DFT results

## Hf2Au8Zn (Immm), (001) surface, 19.0 Å film
PBEsol results
density of states within about 0.2 eV of the Fermi energy: 0.370 states/eV per atom